Crystal  System  Method  Remark  2D density of N(film)···W(electrode) close contacts [per nm²]  Smallest interatomic separation between film-side N and electrode-side W [Å]  Average N(film)–W(electrode) bond length [Å]  2D density of O(film)···W(electrode) close contacts [per nm²]  Smallest interatomic separation between film-side O and electrode-side W [Å]  Average O(film)–W(electrode) bond length [Å]
short-circuited W(110)/HfO2(001)/W(110) capacitor with a polar Pca2_1 film  8 cation planes thick, bcc W strained to fit the film, abrupt single-domain model, polarization counted from cubic fluorite, with 1/2 N added for each outermost cation at its top interface, polarized away from the top interface, at the interface that the polarization points away from  r²SCAN+rVV10  not checked against measurements  11.5  1.99  2.08  19.1  2.05  2.18